First-principles data

TiRu2Si(110) surface (Fm-3m) (6.3 Å slab) was studied in HSE06 (remark: doubtful: it includes the strain energy of another functional's geometry), where its surface energy equals 2.96 J m⁻².

Within r2SCAN, the (110) surface of CuAl4 (I4/mmm) (8.0 Å film) is found to have a surface energy of 1.17 J m⁻².